At the PET-OMat-S (machine-learned potential) level, wurtzite-derived Zn2SbN3 (Cmc21) shows an energy of formation of 0.10 eV per atom.
At the DFT-r2SCAN level, rhombohedral RbCN (R3m, rhombohedral) shows an onset of strong absorption (10 per μm) of 6.437 eV, a reflectance at 589 nm of 5.488 %, a refractive index at 589 nm of 1.612, an extinction coefficient at 589 nm of 0.000, a refractive index at 193 nm of 2.172 and an extinction coefficient at 193 nm of 0.126.